Calculated properties

PET-OMat-S (machine-learned potential) predicts that GaAl2BN4 (I-4) has a cell volume per atom of 9.6 Å^3/atom.
LDA predicts that Co3Ni4Sn4 (P3m1, #156) has a cell volume per atom of 13.6 Å^3/atom.